Calculated properties

We ran r2SCAN+rVV10 with PBEsol's Born charges and ε∞ on TiO2:Sn (rutile, 1 Sn_Ti in 8 f.u.) (stress-free, space group C2/m, the ideal rutile cell's axes a ≤ b, single domain at 0 K and fixed strain) (remark: this method missed its lab check; undoped rutile TiO2 comes out much too soft) and found that its lowest principal static permittivity is 177, its middle principal static permittivity is 223 and its highest principal static permittivity is 374. When a pair made of the O vacancy and the O vacancy in cubic yttrium oxide in Ia-3 (charge -1, spin 1/2, about C2 symmetry, nucleus: O with 4 Y at 2.24 to 2.29 Å, 4.29 Å from the atom with the most spin, mean of 2 alike) is calculated with HSE06, the net p spin on the atom (in its PAW sphere) is 0.006 electrons. When CH3C(C)CH on Al/Co-terminated CoAl(110) is calculated with rev-vdW-DF2 (remark: this method missed its lab check), the formation energy (against CH4(g) and H2(g)) is 4.07 eV. When the etch step (*Si)SiF3 + HF(g) + HF(g) → *SiH + HF(g) + SiF4(g) (HF breaking the last Si-Si back bond, with a second HF as the proton's relay; once the site has reacted with 2 HF) on (2×1)-reconstructed Si(100) carrying one H on every dimer atom (cell area 1.18 nm²) is calculated with ωB97M-V//r2SCAN+rVV10 (remark: r2SCAN+rVV10 missed its lab check on barriers), the activation barrier (from the adsorbed state) is 1.78 eV, the transition-state energy (relative to the separated reactants) is 1.12 eV and the reverse barrier (from an intermediate) is 3.08 eV. We ran r2SCAN on HSE06 geometries on a pair made of Cl at the C position and H in an interstitial position in 4H-silicon carbide (4H polytype, charge +1, spin 1/2, on the quasi-cubic site of C, about C1 symmetry, nucleus: Si with 4 C at 1.88 to 1.89 Å, 4.88 Å from the atom with the most spin) and found that its net spin on the atom (in its Voronoi cell) is 0.010 electrons. When the gas-phase dissociation InMe2(SiH3) → InMe2 + SiH3 is calculated with PBE0-D3(BJ)//ωB97X-D3(BJ) (remark: not checked against measurements), the bond dissociation energy at 0 K is 2.60 eV. We ran r2SCAN+SOC + Boltzmann transport with a constant mean free path on NbRh3 in P6_3/mmc (relaxed using the r2SCAN functional) (remark: the same calculation in r2SCAN missed its lab check; may not be converged) and found that its apparent carrier density from the size of the mean Hall coefficient at 295 K is 4.96 ×10²² cm⁻³ and its Hall mobility at 295 K per nm of mean free path is 1.35 cm²/(V s). We ran r²SCAN on a pair made of C at the Al position and the Al vacancy in α-alumina in R-3c (charge -2, C3 symmetry, local vibrational mode: the highest of 2, 2-fold degenerate) (remark: its lab check passed, but had no case like this) and found that its harmonic wavenumber is 1473 cm-1, its harmonic wavenumber (from the fewer displacements used to compare functionals) is 1475 cm-1 and its harmonic wavenumber (¹³C in place of ¹²C at the defect's C) is 1430 cm-1. We ran RPBE//rev-vdW-DF2 on the elementary step CHCHCHCHC* → CHCHCHCH* + C* on the Si-terminated (111) surface of C54-TiSi2 (remark: not checked against measurements; the surface itself rearranges) and found that its reaction energy (each species adsorbed separately) is 0.68 eV. We ran ωB97M-V//ωB97X-D3(BJ) on the gas-phase dissociation W(CO)5(NCMe)⁻ (in loosely held pieces) → W(CO)4(NCMe)⁻ + CO (NCMe: acetonitrile) (remark: not checked against measurements) and found that its dissociation energy at 0 K is 1.58 eV. We ran PBE0-D3(BJ) on gaseous MoF4Cl and found that its dipole moment is 0.16 D, its HOMO energy is -7.96 eV, its computed HOMO-LUMO gap is 3.33 eV, its zero-point energy is 27.7 kJ/mol, its standard entropy at 298 K is 368 J/(mol K) and its harmonic wavenumber of the strongest infrared band is 740 cm-1. We ran r2SCAN+rVV10 on monolayer MoS2, after adsorbing 2.9 Cl per nm² (1.40 nm² cell) (remark: a rebuilt layer, which a real surface needn't reach; from a provisional projection; this coverage is unstable against its neighbours, or a lower structure was missed) and found that its mean ICOHP of the intact back bonds to S before the modification (surface Mo bonded to 1 Cl of the added atoms) is -3.46 eV and its mean ICOHP of the intact back bonds to S after the modification (surface Mo bonded to 1 Cl of the added atoms) is -3.61 eV. We ran r²SCAN on an O atom (bonded to 1 In, 1 Ga and 2 Zn at 1.93 to 2.15 Å) in amorphous InGaZnO4 of low density (4.75 g/cm³) (defect-free, quenched sample 4) (remark: such values missed their lab check; a learned potential made the glass) and found that its quadrupole coupling C_Q of ¹⁷O is 1.93 MHz and its field-gradient asymmetry η is 0.73. When SiH4 adsorbed on (2×1)-reconstructed Si0.5Ge0.5(100) with each dimer atom capped by one H (supercell area of 1.22 nm²) is calculated with transition-state theory on rev-vdW-DF2//r2SCAN+rVV10 (remark: not checked against measurements; one random arrangement of the alloy), the Arrhenius activation energy of molecular desorption (250 °C) is 0.09 eV, the log10 of the rate constant of molecular desorption in s⁻¹ (150 °C) is 12.6, the log10 of the rate constant of molecular desorption in s⁻¹ (250 °C) is 12.9, the log10 of the rate constant of molecular desorption in s⁻¹ (350 °C) is 13.0 and the log10 of the rate constant of molecular desorption in s⁻¹ (450 °C) is 13.1. We ran r²SCAN on the Σ5 (310)[001] symmetric tilt GB in CsCl-type NiAl with Cu on Ni sites (1.29 solute atoms/nm²) and found that its shortest Cu-Ni distance is 2.35 Å, its shortest Cu-Al distance is 2.48 Å and its expansion normal to the boundary, relative to the clean one is 0.01 Å. When the gas-phase dissociative ionization e⁻ + Ru(C6H6)(chd) → Ru(chd) + C6H6⁺ + 2 e⁻ (chd: 1,3-cyclohexadiene) is calculated with ωB97M-V//ωB97X-D3(BJ) (remark: not checked against measurements), the thermochemical threshold energy at 0 K is 12.11 eV. When w-GaN:Gd with Gd at 33.3% of cation sites ((0001) film, -1% biaxial strain, one Ga32Gd16N48 SQS) is calculated with LDA (remark: not checked against measurements), the lattice constant a is 3.339 Å and the lattice constant c is 5.355 Å. We ran r²SCAN on Na at the B position in zincblende boron nitride (remark: this charge state isn't settled) and found that its distance from the Na atom to its nearest neighbour, N (charge +1) is 1.89 Å, its displacement of the Na atom from the lattice site (charge +1) is 0.05 Å, its distance from the Na atom to its nearest neighbour, N (charge 0) is 1.88 Å and its displacement of the Na atom from the lattice site (charge 0) is 0.06 Å. We ran B2GP-PLYP-D3(BJ)//ωB97X-D3(BJ) on Br⁺ fragment ion production via e⁻ + CCl2Br2 → CCl2Br + Br⁺ + 2e⁻ in the gas phase (remark: this method's mean absolute error is over its lab check's limit) and found that its thermochemical threshold energy at 0 K is 13.88 eV. When the saddle point for the gas-phase WF6 + N2H4 → W(NH2NH)F5 + HF protonolysis reaction (on the S = 0 spin surface) is calculated with ωB97X-D3(BJ), the magnitude of the imaginary frequency is 169 cm-1 and the total Hirshfeld charge on the first reactant's atoms is -0.13 e. We ran HSE06 on F at the O position in alpha-quartz silica (lowest-energy configuration for each charge state) (remark: not checked against measurements) and found that its relaxation volume (charge +1, Fermi level at the valence band top) is -3.1 Å³, its relaxation volume (charge +1, Fermi level at the conduction band bottom) is 13.7 Å³, its slope of the formation energy with tensile biaxial strain in the (001) plane (charge +1, Fermi level at the valence band top) is 17 meV/%, its slope of the formation energy with tensile strain under uniaxial stress along [100] (charge +1, Fermi level at the valence band top, minimum over orientations) is 5 meV/% and its slope of the formation energy with tensile strain under uniaxial stress along [100] (charge +1, Fermi level at the valence band top, maximum over orientations) is 14 meV/%. When single-layer PtSe2 stacked on polar single-layer Ga2S3 with the α-In2Se3 structure (1×1 on 1×1, polar layer lattice-matched by strain and polarized toward PtSe2, contact on its tetrahedral side) is calculated with rev-vdW-DF2 with spin-orbit coupling (remark: not checked against measurements), the valence band offset (PtSe2's edge minus the polar layer's) is 0.261 eV, the valence band edge of PtSe2 relative to the vacuum below the polar layer is -6.839 eV, the conduction band offset (PtSe2's edge minus the polar layer's) is -0.130 eV and the conduction band edge of PtSe2 relative to the vacuum below the polar layer is -5.679 eV. When an unsupported (111) film with a thickness of 4.91 nm, made of cobalt disilicide (CoSi2) in Fm-3m (48 atomic layers thick, Si surface and Co subsurface layers on each side, 0.77 Å apart before relaxation) is calculated with PBEsol on rescaled r2SCAN geometries (remark: not checked against measurements), the excess energy over the bulk crystal (0 K) is 0.055 eV/atom and the excess energy per nominal surface area (0 K) is 1.73 J/m². When aqueous [MoO3(C2H4NO2)]⁻ (trigonal bipyramidal, singlet, ligand bound by 1 O on N and 1 carbonyl O, protonated at amide N; ligand, in any protonation state: acetohydroxamate) is calculated with B3LYP-D4/C-PCM with 12 explicit outer waters, the mean bond length from Mo to the ligand's O on N is 2.045 Å, the mean bond length from Mo to the ligand's carbonyl O is 2.244 Å, the mean bond length from Mo to oxo is 1.742 Å, the number of hydrogen bonds donated to the outer waters is 1 and the number of hydrogen bonds accepted from the outer waters is 7. We ran PW6B95-D3(BJ)//ωB97X-D3(BJ) on the gas-phase oxygen transfer Ir(acac)(CO) + N2O → IrO(acac)(CO) + N2 (acac: acetylacetonate) (remark: the same calculation in ωB97M-V missed its lab check on activation energies; strong spin-orbit coupling is left out) and found that its activation enthalpy at 298 K (from separated reactants, singlet path) is 19.3 kJ/mol. When TaNiB2 in Pnma (r2SCAN-relaxed structure, b < a < c) is calculated with r2SCAN + Boltzmann transport with a constant mean free path (remark: this method missed its lab check; the bands' parts of the mean Hall coefficient nearly cancel, so unequal scattering could change even its sign; so anisotropic that a polycrystal's value can lie far from the mean), the apparent carrier density from the size of the mean Hall coefficient at 295 K is 1.57 ×10²² cm⁻³ and the Hall mobility at 295 K per nm of mean free path is 1.78 cm²/(V s). When a Ga atom (bonded to 5 O; to 4 O without the defect; 3.04 Å from the defect) at interstitial H (charge -1; as a hydroxyl; nearest metals Ga at 2.5 Å, Ga at 2.5 Å, Zn at 2.9 Å, Ga at 3.0 Å and Ga at 3.2 Å) in amorphous Ga-Zn oxide (Ga:Zn = 2:1) is calculated with r²SCAN (remark: such values missed their lab check; a learned potential made the glass; metals trap two of the electrons, and in HSE06 such forms are almost never as stable as charge +1; includes a lasting rearrangement of the glass; the sign means little, as η is near 1), the quadrupole coupling C_Q of ⁷¹Ga is -24.2 MHz and the field-gradient asymmetry η is 0.95. When the gas-phase dissociation WEtF5 → WEtF4 + F is calculated with ωB97M-V//ωB97X-D3(BJ) (remark: not checked against measurements), the bond dissociation energy at 0 K is 4.16 eV. We ran rev-vdW-DF2 on the reaction CH2CH* + O* → CH2C* + OH* on the Co(0001) surface (remark: this method missed its lab check) and found that its activation barrier from the separately adsorbed reactants is 1.01 eV. When the gas-phase dissociative electron attachment e⁻ + InH2(NMe3) → InH(NMe3)⁻ (as loosely held pieces) + H is calculated with r2SCAN-D4//ωB97X-D3(BJ) (remark: not checked against measurements), the thermochemical threshold energy at 0 K is 1.74 eV. When the cleavage of the Si–H bond in the Si(OSiH3)3–H cluster model of native silicon oxide by HF2⁻ in aqueous solution (extra explicit waters: 3, etchant: 1 M, mechanism: associative) is calculated with ωB97M-V/SMD//B3LYP-D4 (remark: this method missed its lab check), the Gibbs energy barrier at 25 °C (largest rise from the reactants or any minimum reached first) is 78.2 kJ/mol, the log10 of the Eyring rate per bond in s⁻¹ (25 °C, 1 mol/L of etchant) is -0.9 and the log10 of the second-order Eyring rate constant per bond in L mol⁻¹ s⁻¹ (25 °C, dilute limit) is -0.9. When polar orthorhombic (Pca21) ZrO2 with Sn on 3.12% of the cation sites and uncompensated vacancies on 3.12% of the O sites (stress-free, one quasi-random Zr31SnO62 cell) is calculated with HSE06 on r2SCAN+rVV10 geometries (remark: not checked against measurements), the computed band gap (counting any defect levels) is 2.28 eV.